{"formula": "boron diffusion from below toward the Cu(110) surface", "case": "areal density 1.8 B atoms/nm², from the strongest binding site no more than 2.15 Å below the surface to the strongest one on it", "xc": "r2SCAN+rVV10 + harmonic transition-state theory on rescaled rev-vdW-DF2 geometries and vibrations", "remark": "not checked against measurements; a host atom moved far off its site; the saddle leads to a state with a displaced host atom", "common logarithm of the first-order rate constant (s⁻¹) at 200 °C": 10.6, "common logarithm of the first-order rate constant (s⁻¹) at 300 °C": 11.0, "common logarithm of the first-order rate constant (s⁻¹) at 400 °C": 11.3}
{"formula": "ZrSiO4 (amorphous)", "case": "reaction Si-O + NH3 → Si-NH2 + H-O of one molecule with one Si-O bond, attack on the Si of one SiO4 unit, at a 1.68 Å bond selected for a low-lying product, leaving O shared by 1 Si and 2 Zr at 101° and 129° to that bond", "xc": "transition-state theory on r2SCAN+rVV10", "remark": "not checked against measurements; a learned potential made the glass; other bonds change too; the search is unsure in glasses with a metal; includes the molecule's move from another atom, where it may react more easily; no tunnelling or back reaction", "base-10 logarithm of the unimolecular rate constant in s⁻¹ for reaction of the pre-reactive complex at 400 °C": -6.3, "base-10 logarithm of the unimolecular rate constant in s⁻¹ for reaction of the pre-reactive complex at 900 °C": 1.7}
{"formula": "amorphous Zn2SiO4", "case": "reaction Si-O + NH3 → Si-NH2 + H-O of one molecule with one Si-O bond, at one 1.61 Å bond picked as typical, with the attacked Si bonded to 4 O, and the leaving O to 1 Si and 2 Zn at angles of 108° and 143° to the bond", "xc": "transition-state theory on r2SCAN+rVV10", "remark": "not checked against measurements; a learned potential made the glass; other bonds change too; the search is unsure in glasses with a metal; includes the molecule's move from another atom, where it may react more easily; the attacked bond doesn't fully break; no tunnelling or back reaction", "base-10 logarithm of the unimolecular rate constant in s⁻¹ for reaction of the pre-reactive complex at 400 °C": 0.6, "base-10 logarithm of the unimolecular rate constant in s⁻¹ for reaction of the pre-reactive complex at 900 °C": 6.0}
{"formula": "Al3O3N (amorphous)", "case": "reaction Al-O + NH3 → Al-NH2 + H-O of one molecule with one Al-O bond, at one 1.78 Å bond picked for a low transition state and for a low product, with the attacked Al bonded to 4 O and 1 N, and the leaving O to 3 Al at angles of 131° and 134° to the bond", "xc": "transition-state theory on r2SCAN+rVV10", "remark": "not checked against measurements; a learned potential made the glass; other bonds change too; the search is unsure in glasses with a metal; includes the molecule's move from another atom, where it may react more easily; the attacked bond doesn't fully break; no tunnelling or back reaction", "base-10 logarithm of the unimolecular rate constant in s⁻¹ for reaction of the pre-reactive complex at 400 °C": 8.7, "base-10 logarithm of the unimolecular rate constant in s⁻¹ for reaction of the pre-reactive complex at 900 °C": 10.7}
{"formula": "F diffusion into the Si/Ti-terminated Ti5Si3(0001) surface", "case": "F areal density 2.1 nm⁻², from the energetically preferred site in the top 2.15 Å to that 2.15–4.3 Å below the surface", "xc": "RPBE + harmonic transition-state theory on rescaled rev-vdW-DF2 geometries and vibrations", "remark": "not checked against measurements; not fully relaxed", "common logarithm of the first-order rate constant (s⁻¹) at 200 °C": -3.6, "common logarithm of the first-order rate constant (s⁻¹) at 300 °C": -0.8, "common logarithm of the first-order rate constant (s⁻¹) at 400 °C": 1.2}
{"formula": "amorphous Ga2O3", "case": "reaction Ga-O + HF → Ga-F + H-O of one molecule with one Ga-O bond, at one 1.84 Å bond picked as typical, with the attacked Ga bonded to 5 O, and the leaving O to 3 Ga at angles of 99° and 129° to the bond", "xc": "transition-state theory on r2SCAN+rVV10", "remark": "not checked against measurements; a learned potential made the glass; other bonds change too; may be several orders of magnitude too high; the search is unsure in glasses with a metal; the attacked bond doesn't fully break; no tunnelling or back reaction", "base-10 logarithm of the unimolecular rate constant in s⁻¹ for reaction of the pre-reactive complex at 25 °C": -11.1, "common logarithm of the rate per bond in s⁻¹ at sorption equilibrium with 1 bar of gas at 25 °C": -11.1}
{"formula": "inward diffusion of N at the Si-terminated hexagonal MoSi2(10-11) surface", "case": "the most weakly bound atom of an adsorbed layer of 5.6 N atoms/nm² (4 per cell), with the others left on the surface, from its most stable site up to 2.15 Å deep to that 2.15 to 4.3 Å deep", "xc": "rev-vdW-DF2 + harmonic transition-state theory", "remark": "not checked against measurements; the layer reconstructs the surface, and other reconstructions may be lower; metastable, as a structure with another adatom moved lies lower; a lower route may have been missed", "common logarithm of the first-order rate constant (s⁻¹) at 200 °C": -9.9, "common logarithm of the first-order rate constant (s⁻¹) at 300 °C": -5.9, "common logarithm of the first-order rate constant (s⁻¹) at 400 °C": -3.1}
{"formula": "inward diffusion of C at the TiN(100) surface", "case": "1.4 C atoms per nm², from the lowest-energy adsorption site to the lowest-energy subsurface site at depth ≤ 2.15 Å", "xc": "r2SCAN+rVV10 + harmonic transition-state theory on rescaled rev-vdW-DF2 geometries and vibrations", "remark": "not checked against measurements; run without spin, though it may be magnetic", "common logarithm of the first-order rate constant (s⁻¹) at 200 °C": 6.6, "common logarithm of the first-order rate constant (s⁻¹) at 300 °C": 7.7, "common logarithm of the first-order rate constant (s⁻¹) at 400 °C": 8.4}